Calculated properties

## NiRu7 (P-6m2), -1% (10-10) biaxial strain
r²SCAN results
electronic DOS in a window of about ±0.2 eV centered on the Fermi energy: 1.073 states/eV per atom
energy difference ΔE with respect to the unstrained lattice: 5.523 meV/atom
average in-plane stress (tensile positive): -6.449 GPa

## Pd3CuSn2Sb6 (R-3)
r²SCAN results
electronic DOS in a window of about ±0.4 eV centered on the Fermi energy: 0.464 states/eV per atom

## Mg2Zn3S3Te2 (R3m)
GGA-PBEsol results
direction-averaged hole mass mh (harmonic mean): 0.291 m₀

## cotunnite HfO2, uniaxial [010] strain of -1%
GGA-PBEsol results
median photon energy of the optical transitions: 8.795 eV
energy difference ΔE with respect to the unstrained lattice: 0.987 meV/atom
uniaxial normal stress (compression negative): -3.022 GPa

## GePb6C6Sn (R3m)
SevenNet-0 (machine-learned potential) results
lowest Γ-point phonon frequency excluding acoustic modes (imaginary reported as negative): 12.89 cm⁻¹

## Ba2OsP2 (I4/mmm), under 2 GPa
r²SCAN results
mean atomic volume: 30 Å³/atom

## CS2 (Cmce), at 1 GPa
LDA results
mean atomic volume: 20 Å³/atom

## Gd2Cu2S5 (P42/m)
GGA-PBEsol results
lowest Γ-point phonon frequency excluding acoustic modes (imaginary reported as negative): 45.03 cm⁻¹

## In3GaN3Sb (P3m1), in the In3AlN3Sb lattice
HSEsol results
electronic DOS in a window of about ±0.2 eV centered on the Fermi energy: 0.136 states/eV per atom

## Mg2Cd3S3Se2 (Imm2), -0.5% uniaxial strain along [001]
GGA-PBEsol results
direction-averaged hole mass mh (harmonic mean): 0.431 m₀
energy difference ΔE with respect to the unstrained lattice: 0.061 meV/atom
uniaxial normal stress (compression negative): -0.115 GPa

## Ba2YAuO6 (P4/mmm), ordering with P4/mmm symmetry, 33% of pairs unlike
HSE results
remark: doubtful: it includes the strain energy of another functional's geometry
energy difference ΔE with respect to the Fm-3m ordered configuration: 238.5 meV/atom

## rock-salt CdO
AM05 results
electronic DOS in a window of about ±0.2 eV centered on the Fermi energy: 0.247 states/eV per atom
average electron speed at the Fermi level: 2.230 10⁵ m/s